Crystal & Method & Remark & Electron barrier [eV] & Hole barrier [eV] \\
\hline
Pt$_3$Zn–GaN(000$\bar{1}$) interface & r2SCAN with HSE06 band edges & this method failed its lab check & 1.74 & 1.41 \\
P4/mmm TiAlN2(001) [rock salt (100)] on Ia-3d Y3Al5O12(110) & r2SCAN+rVV10 with HSE06 band edges & this method failed a lab check: a barrier's change between two metals on one substrate & 0.93 & 5.32 \\